First-principles data

Q: What does r2SCAN give for Ba4Si3GeO12 in P1 (remark: doubtful: it includes the strain energy of another functional's geometry)?
A: The energy relative to the composition-weighted average of BaGeO3 and BaSiO3 in their P212121 forms is 2.238 meV per atom.

Task: estimate the vdW-DF-cx result for Ba4SiGe3O12 in P1 (remark: doubtful: it includes the strain energy of another functional's geometry).
Answer: energy relative to the composition-weighted average of BaGeO3 and BaSiO3 in their P212121 forms 2.372 meV per atom